First-principles data

formula & symmetry & functional & electron effective mass [m_e] \\
\hline
CdHg$_2$ZnS$_3$Se & Pm & mBJ & 0.17 \\
Cs$_3$RbCu$_2$As$_2$ & Pm & vdW-DF2 & 0.23 \\
Sc$_2$BiSbO$_8$ & Cmmm & mBJ & 0.41 \\
HfSeH2 & R3m & vdW-DF3-opt1 & 0.31 \\